Simulation summary

optB88-vdW//r2SCAN+rVV10 predicts that the reaction Ru(dmpd)2 → C14H21Ru* + H* (by C-H scission; Ru(dmpd)2 = bis(2,4-dimethylpentadienyl)ruthenium) at a full inhibitor layer of acetylacetone (enol) (bound by Hacac → C5H7O2* + ½ H2; 2.5 per nm²) on bare Ru(0001) (1.57 nm² cell) (remark: not checked against measurements; the inhibitors move aside, over an unknown barrier) has a ΔE_rxn (separated reactants → adsorbed products) of -0.10 eV.

optB88-vdW//r2SCAN+rVV10 predicts that the reaction H2 → H* + H* (on the surface's metal atoms) on Cu(100), with half a layer of Cl in fourfold hollows (c(2×2)) (1.01 nm² supercell) (remark: not checked against measurements) has a reaction energy with the products still adsorbed and the surface annealed, referenced to the separated reactants of 0.46 eV.

rev-vdW-DF2 gives decomposition of adsorbed CHCHCHCO to adsorbed CHCHCH and adsorbed CO on the Rh(211) surface (remark: not checked against measurements) a reaction energy with each species adsorbed separately of -0.77 eV.

RPBE//r2SCAN+rVV10 predicts that the etch step (*Si)2(*SiF)SiF + H(g) → (*Si)2SiHF + *SiF• (H• breaking the Si-Si dimer bond) on Si(100)-(2×1), with one F on each dimer atom (1.18 nm² cell) (remark: not checked against measurements) has an energy of the product relative to the separated reactants of -1.17 eV.

r2SCAN+rVV10//rev-vdW-DF2 gives the dissociation of Rh(CH₃C(O)CC(CH₃)O)(CO)₂* into Rh(CO)₂* and CH₃C(O)CC(CH₃)O* on Al/Rh-terminated RhAl(110) (remark: this method puts whole depositions too far uphill) a reaction energy with each species adsorbed separately of -0.61 eV.

rev-vdW-DF2//r2SCAN+rVV10 predicts that the reaction N-H* + Hf(OtBu)4 → N-Hf(OtBu)3* + tBuOH (Hf(OtBu)4 = tetrakis(tert-butoxo)hafnium) at a full inhibitor layer of acetic acid (bound by AcOH + NH2* → C2H3O2* + NH3; 4.3 per nm²) on a-Si₃N₄ slab terminated by NH₂ (4.3 nm⁻²) and NH (4.3 nm⁻²) (1.16 nm² supercell) (remark: not checked against measurements; its edge-sharing tetrahedra may be unusually reactive; one patch of a glass that a learned potential made; the slab has a lower form) has an overall energy change of reaction from isolated reactants to isolated products of 1.46 eV.

optB88-vdW//r2SCAN+rVV10 predicts that the reaction MoF6 → MoF6* (between the inhibitors) at a full inhibitor layer of butanal (bound by butanal → C4H7O* + ½ H2; 5.6 per nm²) on clean TiN(100) surface (1.78 nm² supercell) (remark: not checked against measurements) has a ΔE_rxn (separated reactants → adsorbed products) of -2.90 eV.

RPBE//rev-vdW-DF2 gives the formation of 2 NH₂* from N₂H₄* on Mo(110) at a precoverage of 1.7 (CH₃)₃CN nm⁻² (surface cell area 1.75 nm²) (remark: not checked against measurements) a reaction energy with each species adsorbed separately of -2.71 eV.

r2SCAN+rVV10 gives the reaction O-H* + Si2H6 → O-SiH2(SiH3)* + H2 on methylated a-SiO₂ (SiOCH model) with 2.8 Si-CH₃ and 1.4 OH per nm² (1.45 nm² supercell) (remark: not checked against measurements; one patch of a glass that a learned potential made; the slab may have a lower form) a ΔE_rxn (separated reactants → adsorbed products) of -1.06 eV, an overall energy change of reaction from isolated reactants to isolated products of -1.02 eV and a by-product desorption energy of 0.04 eV.

optB88-vdW//r2SCAN+rVV10 predicts that the reaction C11H19O2* + H2O → Hthd + OH* at a full inhibitor layer of 2,2,6,6-tetramethyl-3,5-heptanedione (enol) (bound by Hthd → C11H19O2* + ½ H2; 1.3 per nm²) on bare (110) face of tungsten (1.48 nm² supercell) (remark: r2SCAN+rVV10 missed its lab check on layers' densities and losses) has a ΔE_rxn (separated reactants → adsorbed products) of -0.10 eV, an overall energy change of reaction from isolated reactants to isolated products of 2.39 eV, an E(separated products) − E(separated reactants), with the surface annealed of 2.12 eV and a by-product desorption energy of 2.48 eV.

RPBE//rev-vdW-DF2 predicts that the reaction AlH2(N(CH3)2)* → AlH(N(CH3)2)* + H* on Al/Sc-terminated Al3Sc(111) (remark: this method puts whole depositions too far uphill) has a reaction energy with each species adsorbed separately of -0.16 eV.

r2SCAN+rVV10 predicts that the reaction N2(g) → N2* (addition to dangling bonds; one N atom bonds to each site) at an atom of a step's edge and the lower terrace's nearest (bare Si and bare C) on otherwise H-terminated 4H-SiC(0001̄) with bilayer steps (2.62 nm² surface cell) (remark: not checked against measurements) has an E(product) − E(separated reactants) of -0.66 eV.

RPBE//r2SCAN+rVV10 predicts that the reaction MoCp2H2 → MoH2(C5H5)* + C5H5* (MoCp2H2 = bis(cyclopentadienyl)dihydridomolybdenum) on bare (111) face of platinum (1.07 nm² supercell) (remark: not checked against measurements; its electronic state is in doubt; the path was followed in a higher electronic state) has a ΔE_rxn (separated reactants → adsorbed products) of -0.80 eV.

r2SCAN+rVV10//rev-vdW-DF2 gives CH₃CH₂OH* → CH₃CHOH* + H* on Ir(111) (remark: not checked against measurements) a reaction energy with each species adsorbed separately of -0.35 eV.

optB88-vdW//rev-vdW-DF2 gives the reaction SiH4* + Br* → SiH3* + HBr* on Si-terminated C54-TiSi2(111) precovered with 8.8 Br per nm² (surface cell area 1.36 nm²) (remark: not checked against measurements; the surface itself rearranges; the layer rearranges into a lower form than its reference; an adsorbed state may be short-lived; the layer has a lower arrangement that the search missed; the search may have missed a lower arrangement of the layer; may include a further rebuilding of the surface; the layer is metastable) a reaction energy with each species adsorbed separately of 1.45 eV.

rev-vdW-DF2//r2SCAN+rVV10 gives the etch step *TiBr2 + *Br → TiBr3(g) (the Ti is an adatom, and takes Br from the terrace) on Ti(0001) with its terrace covered by 0.8 Br per nm² (1.19 nm² surface cell) (remark: not checked against measurements; its electronic state is in doubt; r2SCAN+rVV10's magnetism here may be an artefact) a reaction energy to the adsorbed product in its lowest form found of 0.36 eV.